Simulation summary

Compound; System; Method; Remark; O 1s binding energy shift in the initial-state approximation, relative to the O mean in the pristine film [eV]; Initial-state ΔBE(O 1s) vs. the same atom without the defect [eV]
amorphous indium-gallium oxide (1:5 In:Ga); "O atom (bonded to 1 In and 2 Ga; 3.32 Å from the defect) at an O vacancy (charge +2; the missing O was bonded to 3 Ga; nearest metals Ga at 1.9 Å, Ga at 1.9 Å, Ga at 2.0 Å, Ga at 3.5 Å and Ga at 3.6 Å)"; r2SCAN; "not checked against measurements; a learned potential made the glass; without the cell's charged background, about 0.2 eV higher per unit of positive charge; with the core hole its sign may differ"; -0.34; -0.09